{"compound": "clean AlN(101̄0) surface", "system": "ordered monolayer of the carboxylic acid C12H24O2 (R-COOH → RCOO* + H*, R = undecyl, H* on a surface anion)", "method": "optB88-vdW on rev-vdW-DF2 geometries", "remark": "not checked against measurements; a small difference, which magnifies errors", "reaction energy per added molecule (on going from 2.59 to 3.24 per nm², negative if favourable) [eV]": -6.1, "reaction energy per added molecule (on going from 3.24 to 4.32 per nm², negative if favourable) [eV]": -3.6}
{"compound": "the second transition state in the aqueous cleavage of the Si-N bond of SiF3-NHSi(CH3)3 (a cluster model of SiCN) by HF2⁻", "system": "3 further explicit waters, etchant at 1 mol/L, associative path; at this point: 2 H transfers", "method": "B3LYP-D4/C-PCM", "Si-N distance (bond to the leaving group) [Å]": 1.770, "magnitude of the imaginary frequency [cm-1]": 898}
{"compound": "ScAl", "space_group": "#221", "system": "iron diffusing by the vacancy mechanism, substitutional on the Al site, paired with an Al vacancy, chemical potentials limited by the elemental phases or spontaneous vacancy formation, competing compounds neglected", "method": "PBEsol on r2SCAN geometries", "remark": "the same calculation in r2SCAN missed its lab check; the whole cell distorts, so it may depend on the cell's size; an upper bound; diffusion in real samples may be far faster", "activation energy of diffusion with equilibrium vacancies (Sc-rich) [eV]": 3.19, "activation energy of diffusion with equilibrium vacancies (Al-rich) [eV]": 4.12}
{"compound": "non-crystalline In–Ga–Zn oxide with [In]:[Ga]:[Zn] = 3:2:1", "system": "In atom (bonded to 6 O at 2.06 to 2.32 Å), undefected host, quenched structure no. 7", "method": "DFT-r2SCAN", "remark": "such values missed their lab check, which had only other elements; a learned potential made the glass", "quadrupole coupling C_Q of ¹¹⁵In [MHz]": 224, "field-gradient asymmetry η": 0.58}
{"compound": "monoclinic ZrO2", "space_group": "P21/c", "system": "F on O's site next to Ti on Zr's site, in its lowest form at each charge", "method": "DFT-r2SCAN", "remark": "the supercell may bias an open shell's anisotropy; not checked against measurements", "slope of the formation energy with tensile biaxial strain in the (001) plane (charge 0) [meV/%]": 43, "slope of the formation energy with tensile strain under uniaxial stress along [100] (charge 0) [meV/%]": 8}
{"compound": "amorphous InGaZnO₄ quenched at 3 K/ps", "system": "O atom (bonded to 1 In, 1 Ga and 1 Zn at 1.83 to 2.15 Å) (the higher in coupling of 2 such), undefected host, quenched structure no. 6", "method": "HSE06 on r2SCAN geometries", "remark": "such values missed their lab check; a learned potential made the glass", "quadrupole coupling C_Q of ¹⁷O [MHz]": 5.62}
{"compound": "gaseous GaMe(OMe)", "system": "name: methoxo(methyl)gallium", "method": "binary-encounter-Bethe (BEB) theory on G0W0 levels//ωB97X-D3(BJ)", "remark": "this method missed its lab check", "peak total electron-impact ionization cross section [Å²]": 11.6}
{"compound": "ZnO", "space_group": "P63mc", "system": "Sn on Zn's site at the threading edge (a-type) dislocation, Burgers vector 1/3⟨11-20⟩, line along [0001], glide plane (1-100), core structure: 8 ring, one defect per 10.4 Å of line", "method": "HSE06 on r2SCAN geometries", "remark": "not checked against measurements", "most stable charge state (at the core, Fermi level at mid-gap) [e]": 2, "most stable charge state (in the bulk, Fermi level at mid-gap) [e]": 2, "transition level above the bulk valence band (+2/0, at the core) [eV]": 1.99, "transition level above the bulk valence band (+2/+1, in the bulk) [eV]": 2.29}
{"compound": "a-In-Zn-O (cation ratio In:Zn = 1:2)", "system": "O atom (of those within 4 Å) whose 1s level changes most at an O vacancy holding one H (charge -1; with two electrons trapped on metals)", "method": "LAK ΔSCF on r2SCAN geometries", "remark": "not checked against measurements; a learned potential made the glass; without the cell's charged background, about 0.2 eV higher per unit of positive charge; most sites may ionize in a larger cell; some sites include a lasting rearrangement of the glass; most sites are probably less stable than at charge +1", "core-level O 1s binding-energy shift (relative to its element's mean in the defect-free film, mean over 24 sites) [eV]": -0.24, "core-level O 1s binding-energy shift (relative to its element's mean in the defect-free film, lowest of 24 sites) [eV]": -1.05, "core-level O 1s binding-energy shift (relative to its element's mean in the defect-free film, highest of 24 sites) [eV]": 0.44, "core-level O 1s binding-energy shift (relative to its element's mean in the defect-free film, mean over the 3 sites where it's bonded to 2 In and 1 Zn) [eV]": -0.75, "core-level O 1s binding-energy shift (relative to its element's mean in the defect-free film, mean over the 7 sites where it's bonded to 2 In and 2 Zn) [eV]": 0.05, "core-level O 1s binding-energy shift (relative to its element's mean in the defect-free film, mean over the 6 sites where it's bonded to 1 In and 3 Zn) [eV]": -0.16}
{"compound": "Rh-doped stepped Ru(101̄5) (one dopant atom on the Ru site 2.3 Å below the surface)", "method": "BEEF-vdW on rescaled rev-vdW-DF2 geometries", "remark": "the same calculation in rev-vdW-DF2 missed its lab check on pure metals", "substitution energy (Rh taken from solid Rh, Ru returned to solid Ru) [eV]": 0.13, "segregation energy (from the like site 3.9 Å deep, negative if this site is favored) [eV]": 0.13}
{"compound": "the reaction Rh(acac)3* → Rh(acac)2* + acac* on Rh(111) precovered with 0.6 acac per nm²", "system": "1.57 nm² cell, acac: acetylacetonate", "method": "harmonic transition-state theory on rev-vdW-DF2", "remark": "this method missed its lab check on clean surfaces' barriers; any barrier to entering the layer is left out; an earlier saddle may be higher; may be too fast, as any rise to the separated fragments isn't counted", "log10 of the reaction probability per collision from the gas (300 °C, if the layer doesn't block it)": -0.3}
{"compound": "otherwise H-covered Ge(001)-2×1", "system": "reaction PCl3(g) → PCl2* + Cl* (dissociative adsorption) at the two atoms of one dimer (bare Ge and bare Ge), 2.56 nm² cell", "method": "r2SCAN+rVV10", "length of the new P-Ge bond in the product [Å]": 2.37, "length of the new Cl-Ge bond in the product [Å]": 2.19}
{"compound": "oxygen interstitial close to the amorphous Al₂O₃/amorphous SiO₂ interface", "system": "2.0 Å deep in the a-Al₂O₃ layer measured from interface 1, with bonds to 1 Al and 1 O when charged +1, and to 3 Al when charged -2", "method": "DFT-HSE06", "remark": "one site in one model; a metastable level; includes a wider rearrangement of the stack; not converged with the cell's size; its depth differs with its charge; this method missed its lab check; includes rebonding", "vertical level above valence band of amorphous Al2O3 (charge -1 to -2) [eV]": 3.38, "relaxation energy after the vertical transition (charge -1 to -2) [eV]": 1.90, "vertical level above valence band of amorphous Al2O3 (charge -2 to -1) [eV]": 0.17, "relaxation energy after the vertical transition (charge -2 to -1) [eV]": 1.30, "mass-weighted displacement ΔQ between the charge states (-1/-2) [amu^½ Å]": 3.7}
{"compound": "m-hafnium oxide", "system": "carbon-vacancy pair (CO–VO), 4-fold Hf-coordinated O site (mean distance 2.20 Å) and 3-fold Hf-coordinated O site (mean distance 2.08 Å), total magnetic moment 0 μB for q = +2 and 1 μB for q = +1, metastable configuration for q = +2", "method": "DFT-r2SCAN", "remark": "one charge is never the lowest (negative U); a lower electronic state was found; the carrier changes its orbital on the way; the host also self-traps holes; such barriers missed their lab check, and real ones can be far lower", "classical capture barrier from the configuration-coordinate curves (hole capture at charge +1) [eV]": 0.02}
{"compound": "gas-phase dissociative electron attachment e⁻ + AlCl2(iPr-amd) → AlCl(iPr-amd) + Cl⁻", "system": "iPr-amd: N,N'-diisopropylacetamidinato", "method": "ωB97M-V//ωB97X-D3(BJ)", "remark": "not checked against measurements", "thermochemical threshold energy at 0 K [eV]": 1.92}
{"compound": "InAl3P4", "space_group": "P-43m", "system": "vanadium (V, which isn't a vacancy) on Al's site, an ordered alloy", "method": "DFT-HSE06", "remark": "this method missed its lab check on levels", "emission width at 300 K (hole capture at charge -1) [eV]": 0.25}
{"compound": "adsorbed Zn monomer on ML 1T-PtSe₂", "method": "r2SCAN+rVV10", "remark": "this method missed its lab check on metal adatoms", "adsorption energy from the free atom (negative if bound) [eV]": -0.335}
{"compound": "reaction MoCp2Cl2(g) + 2 chd(g) → Mo(s) + 2 C6H6(g) + 2 CpH(g) + 2 HCl(g)", "system": "chd: 1,3-cyclohexadiene", "method": "rev-vdW-DF2", "remark": "this method missed its lab check, putting depositions too far uphill", "electronic reaction energy [eV]": 0.83, "reaction free energy with each gas at 1 bar (200 °C) [eV]": -1.62, "reaction free energy with each gas at 1 bar (300 °C) [eV]": -2.06, "reaction free energy with each gas at 1 bar (400 °C) [eV]": -2.50}
{"compound": "2H-molybdenum disulfide", "space_group": "#194", "system": "interstitial hydrogen atom (Hᵢ), net magnetization 0 μB (q = +1), 1 μB (q = 0)", "method": "DD-r2SCAN", "remark": "one vibration describes it poorly; from an extrapolated curve; such values missed their lab check", "Huang Rhys factor (charge 0, from the geometry of charge +1)": 7.5}
{"compound": "barium zirconate", "space_group": "#221", "system": "cubic perovskite, ideal tensile test along [111], cell free to relax under zero stress in the other components", "method": "DFT-PBEsol", "remark": "not checked against measurements; in r2SCAN an instability sets in before the peak", "engineering tensile strain at the peak stress [%]": 50}
{"compound": "initially bare Au(100), after adsorbing 11.9 I per nm²", "system": "1.34 nm² cell", "method": "r2SCAN+rVV10", "remark": "a lower structure may exist; a rebuilt layer, which a real surface needn't reach", "mean Bader charge before the modification (lifted surface Au bonded to 4 I of the added atoms) [e]": -0.05, "mean Bader charge after the modification (lifted surface Au bonded to 4 I of the added atoms) [e]": 0.15}
{"compound": "aqueous-phase Si–N bond breaking by HF in silicon nitride modeled by the SiF₃-NHSiH₃ cluster", "system": "associative pathway, 2 additional explicit waters, etchant concentration 1 mol/L", "method": "ωB97M-V/C-PCM//B3LYP-D4", "remark": "this method missed its lab check", "Gibbs energy of the reactant complex relative to the separated reactants (25 °C) [kJ/mol]": 33.2, "Gibbs energy of the first transition state relative to the separated reactants (Si-F forms and H transfer, 25 °C) [kJ/mol]": 38.5, "Gibbs energy of the first intermediate relative to the separated reactants (adduct, 25 °C) [kJ/mol]": 31.8, "Gibbs energy of the second intermediate relative to the separated reactants (adduct, 25 °C) [kJ/mol]": -18.3, "Gibbs energy of the third transition state relative to the separated reactants (Si-O forms, 25 °C) [kJ/mol]": -11.9, "Gibbs energy of the third intermediate relative to the separated reactants (adduct, 25 °C) [kJ/mol]": -43.7}
{"compound": "ZB gallium arsenide", "system": "vanadium incorporated on the gallium sublattice, charge -1, spin 3/2, about C3v symmetry, nucleus: V with 4 As at 2.50 to 2.51 Å, part of the defect and with the most spin", "method": "DFT-HSE06", "remark": "transition-metal guests' couplings missed their lab check; the orbital term is left out, and may be large", "principal ⁵¹V hyperfine value (smallest in size) [MHz]": -31.6, "principal ⁵¹V hyperfine value (middle in size) [MHz]": -65.9, "principal ⁵¹V hyperfine value (largest in size) [MHz]": -65.9, "core-polarization part of the isotropic ⁵¹V hyperfine coupling [MHz]": -216}
{"compound": "glassy GeSe", "system": "one Ar atom, min.-energy site, 1 cell, d(center–nearest atom) = 2.75 Å in pristine glass, min. contact d(Ar···Ge) = 3.24 Å", "method": "r2SCAN on r2SCAN+rVV10 geometries", "remark": "not checked against measurements; a learned potential made the glass", "solution energy (from the free gas, negative if bound) [eV]": 0.53}
{"compound": "a bilayer of MoSiGeN4 (N-Ge-N-Mo-N-Si-N from the bottom) on MoSiGeN4 (N-Si-N-Mo-N-Ge-N from the bottom) sliding from AbBcBbA BaAcAaB to AbBcBbA CbBaBbC stacking", "system": "sites lettered from the bottom, anions in capitals", "method": "optB86b-vdW", "remark": "not checked against measurements; this method probably binds layers somewhat too strongly", "interlayer binding energy (in AbBcBbA BaAcAaB stacking) [meV/Å²]": 27.38, "sliding barrier (out of AbBcBbA BaAcAaB stacking) [meV per unit cell]": 32.66, "sliding barrier per area (out of AbBcBbA BaAcAaB stacking) [meV/Å²]": 4.324, "sliding barrier (out of AbBcBbA CbBaBbC stacking) [meV per unit cell]": 1.92}
{"compound": "hydroxylated hexagonal La₂O₃(0001) surface at a coverage of 10.0 OH nm⁻²", "system": "Al atom (in C2H6Al; bonded to 2 C, and to 2 O of the surface) of the adsorbed product of the step O-H* + AlMe3 → O-AlMe2* + CH4, 0.83 nm⁻² coverage", "method": "HSE06 ΔSCF on r2SCAN+rVV10 geometries", "remark": "its lab check passed, but had no case like this; one of several forms of this termination; the surface is metastable, as it has a lower form; its calibration, in a metal, may not carry over; the product may have lower forms; a little less sure, as it converged slowly", "core-level Al 2p3/2 binding energy (from the vacuum level of the adsorbate-free surface, calibrated to one measured line) [eV]": 76.18}
{"compound": "N on O's site with added H near the interface of amorphous SiO2 on amorphous InGaZnO4 (model 2)", "system": "6.4 Å into the amorphous InGaZnO4 from interface 1", "method": "DFT-HSE06", "remark": "one site in one model; its depth differs with its charge; not checked against measurements", "binding energy (positive if bound) relative to a free H atom (charge 0 before and after) [eV]": 4.43, "binding energy (positive if bound) relative to a free H atom (Fermi level at the CBM of amorphous InGaZnO4) [eV]": 3.05}
{"compound": "the reaction SiClCH3* → CH3* + SiCl* on Ni/Si-terminated NiSi(010) (axes b < a < c)", "method": "RPBE//rev-vdW-DF2", "activation barrier from the adsorbed reactant [eV]": 0.81}
{"compound": "F at an N vacancy near the interface of hexagonal BN with monolayer MoS₂", "system": "1.8 Å into the h-BN from interface 1", "method": "HISS", "remark": "one site in one model; shallow levels aren't counted; includes a wider rearrangement of the stack; its depth differs with its charge", "stable charge with the Fermi level at the VBM of monolayer MoS2 [e]": 2, "stable charge with the Fermi level at the CBM of monolayer MoS2 [e]": 0.00}
{"compound": "aqueous cleavage of the Si-N bond of Si(NH₂)(OH)₂-N(SiH₃)₂ (a cluster model of silicon nitride) by the HO₂⁻ anion with its O-O bond intact", "system": "associative pathway, 3 additional explicit waters, etchant concentration 1 mol/L", "method": "ωB97M-V/SMD//B3LYP-D4", "remark": "this method missed its lab check", "electronic energy of the reactant complex relative to the separated reactants [kJ/mol]": -79.3, "electronic energy of the first transition state relative to the separated reactants (Si-O forms) [kJ/mol]": -27.9, "electronic energy of the first intermediate relative to the separated reactants (adduct) [kJ/mol]": -65.4, "electronic energy of the second transition state relative to the separated reactants (H transfer) [kJ/mol]": -42.2, "electronic energy of the second intermediate relative to the separated reactants (adduct) [kJ/mol]": -71.3, "electronic energy of the third transition state relative to the separated reactants (Si-O forms) [kJ/mol]": -43.4}
{"compound": "beta-Ga2O3", "space_group": "C2/m", "system": "Ge on Ga's site next to N on O's site, charge +1, spin 1/2, on the Ga site with 4 O at a mean 1.84 Å and the O site with 3 Ga at a mean 1.87 Å, about C1 symmetry, nucleus: Ga with 3 O at 1.83 to 1.86 Å and 1 N at 1.91 Å, 1.91 Å from the atom with the most spin", "method": "PBEsol on HSE06 geometries", "quadrupole coupling eQVzz/h of ⁶⁹Ga [MHz]": 16.7, "net spin on the atom (in its Voronoi cell) [electrons]": -0.001}
{"compound": "a-In-Zn-O (cation ratio In:Zn = 1:5)", "system": "Zn atom (bonded to 4 O at 1.93 to 1.99 Å), undefected host, quenched structure no. 3", "method": "DFT-r2SCAN", "remark": "such values missed their lab check; a learned potential made the glass", "quadrupole coupling C_Q of ⁶⁷Zn [MHz]": -13.5, "field-gradient asymmetry η": 0.14}